Calculated properties

VWS3Se (space group P3m1, no. 156), P_S defect (site 1 of 6), 1 in 18 by r2SCAN+D3(BJ) => ΔE_sub 1.94 eV
Mg5La2Sc (space group I4/mmm), (100) surface, 7.5 Å film by DFT (r2SCAN) (remark: doubtful: the cell's symmetry or starting geometry may have kept it from a lower structure) => work function Φ 3.31 eV
wurtzite-stannite HgCu2SiS4, Ru_Si defect, 1 in 4 by hybrid DFT (HSE06) (remark: doubtful: it includes the strain energy of another functional's geometry) => ΔE_sub 2.23 eV
Ga3NbTi4 (space group I4/mcm, no. 140), (101) surface, 9.0 Å film by DFT-PBEsol => surface formation energy 2.08 J m-2
TiSnPtS6 (space group R3), sheet, 1 layer by DFT (LDA) (remark: doubtful: it includes the strain energy of another functional's geometry) => ΔEf -0.71 eV atom⁻¹
MnTlLi2Br6 (space group P-1, no. 2) by WC => largest local magnetic moment (spin contribution) 3.765 Bohr magnetons
KHBr2 (space group I4/mcm, no. 140), (100) surface, 14.5 Å film by DFT (LDA) => calculated bandgap energy 4.19 eV
RhIrTiMg (space group F-43m, no. 216), neutral Ti_Ir defect, 32-atom cell by DFT (r2SCAN) => mean outward relaxation of the nearest neighbours around the defect 0.073 angstrom, maximum atomic displacement in the host lattice 0.079 angstrom
MnUBa2O6 (space group Fm-3m, no. 225), Ta_U defect, 1 in 4 by DFT-PBEsol (remark: doubtful) => ΔE_sub 0.60 eV
Tl2FrCl3 (space group I4/mmm, no. 139), (100) surface, 7.0 Å film by hybrid DFT (HSE06) => conduction band minimum below the vacuum level 2.27 eV
BaSi2 (space group P4332), Be substituting for Si, 6.25% Be by DFT (r2SCAN) => a-axis length 6.718 angstrom, avg. dopant–NN distance (3 neighbors) 2.359 angstrom, change in average atomic volume -0.964 %
SrCaZnPAs (space group Cmc21), In substituting for Zn, 1 in 6 by optB88-vdW (remark: doubtful: it includes the strain energy of another functional's geometry) => ΔE_sub 1.37 eV